Task: estimate the HSE06 result for Ca2Au3 in P-3m1 (on the lattice of Ca2Cu3).
Answer: electronic density of states near the Fermi level (within about 0.2 eV) 0.290 states/eV per atom

Q: What does PBEsol+D3(BJ) give for InAu2ZnGa in P3m1?
A: The electronic density of states near the Fermi level (within about 0.2 eV) is 0.338 states/eV per atom.

Q: What does LDA (VWN) give for Ru3 Si2 Zr1 in P6/mmm, #191?
A: The electronic density of states near the Fermi level (within about 0.2 eV) is 0.734 states/eV per atom.

Task: estimate the PBEsol result for Al1 Au1 Fe1 Ta1 in F$\bar{4}$3m, #216 (remark: not the ground state).
Answer: electronic density of states near the Fermi level (within about 0.2 eV) 0.566 states/eV per atom, Fermi velocity averaged over the Fermi surface 4.196 10⁵ m/s, spin polarization near E$_{F}$ -36.14 %, C11 175.1 GPa, C12 192.0 GPa and C44 59.79 GPa

Q: What does r²SCAN+rVV10 give for Se4 Te2 V1 W2 in P3m1, #156?
A: The electronic density of states near the Fermi level (within about 0.2 eV) is 0.078 states/eV per atom, the spin polarization near E$_{F}$ is -84.61 % and the maximum site-projected spin moment is 1.100 Bohr magnetons.

Task: estimate the r2SCAN result for Mn1 Ni1 Pt1 Sc1 in F$\bar{4}$3m, #216 (on the lattice of ScMnRhPt).
Answer: electronic density of states near the Fermi level (within about 0.2 eV) 0.657 states/eV per atom, Fermi velocity averaged over the Fermi surface 4.974 10⁵ m/s, spin polarization near E$_{F}$ -25.82 % and maximum site-projected spin moment 4.227 Bohr magnetons

Q: What does PBEsol+U give for LaNi4Ag in F-43m?
A: The electronic density of states near the Fermi level (within about 0.2 eV) is 1.082 states/eV per atom.

Task: estimate the r²SCAN-L result for C1 Sn7 in Pmm2, #25 (-0.75% uniaxial strain along [001]).
Answer: electronic density of states near the Fermi level (within about 0.2 eV) 0.164 states/eV per atom

Task: estimate the PBEsol+SOC result for Co1 Nd1 Si3 in I4mm, #107.
Answer: electronic density of states near the Fermi level (within about 0.2 eV) 1.155 states/eV per atom, maximum site-projected spin moment 2.897 Bohr magnetons and magnitude of the largest atomic orbital magnetic moment 1.997 Bohr magnetons

Q: What does HSE06 give for As1 C2 Sb1 Ti4 in P$\bar{6}$m2, #187?
A: The electronic density of states near the Fermi level (within about 0.2 eV) is 0.426 states/eV per atom.

Q: What does r²SCAN+D3(BJ) give for Ge5 Sn1 in I$\bar{4}$m2, #119?
A: The electronic density of states near the Fermi level (within about 0.2 eV) is 0.013 states/eV per atom.

Task: estimate the r2SCAN result for Zn1 Zr5 in P$\bar{6}$2m, #189.
Answer: electronic density of states near the Fermi level (within about 0.2 eV) 0.848 states/eV per atom